Computed values

- Si(100)-(2×1), with one OH and one H on each dimer, and every OH on the same side of the row, surface Si atom (bonded to H and 2 Si, and to Mo of the adsorbate; 1.5 Å below the adsorbate-free surface's top heavy atom) beside reacted MoO2Cl2 (inserted into a surface Si-Si bond), coverage 0.85 per nm²: HSE06 ΔSCF on r2SCAN+rVV10 geometries (remark: its lab check passed, but had no case like this; other products may be lower) Si 2p3/2 binding energy (referenced to the vacuum level of the adsorbate-free surface, calibrated to one measured line) 103.96 eV, Si 2p3/2 core-level shift with respect to the substrate line 0.28 eV